Calculated properties

unsupported (101) nanosheet comprising 8 cationic layers of orthorhombic Pca21-ZrO$_2$, c as the polar axis, unpassivated | LDA on r2SCAN+rVV10 geometries (remark: not checked against measurements; includes the effect of the field from its faces' net charge; it may have no barrier to the lower form; only metastable) | excess energy per surface area (mean of both faces, relative to the crystal) 2.023 J/m² | energy relative to the bulk monoclinic (P21/c) phase 625.3 meV per cation
substrate-free film of 5 cation planes cleaved parallel to (111) from a rhombohedral HfO$_2$ crystal (R3), indexed on a 5.1 × 5.1 × 5.1 Å cell, with 1 × (OH⁻ added on the positive face and H⁺ added on the negative face) per 44 Å² cell, faces named by its polarization as cut | r2SCAN on r2SCAN+rVV10 geometries (remark: not checked against measurements; the film left that phase as it relaxed, and what it became depends on the search) | excess energy per surface area (mean of both faces, relative to the crystal and free H2O at 0 K) 0.591 J/m² | energy relative to the bulk monoclinic (P21/c) phase and free H2O at 0 K 366.2 meV per cation